First-principles data

At the r2SCAN+rVV10 level, ScBr₃ [#193] shows a magnetic moment per atom of 0.0 μ_B/atom.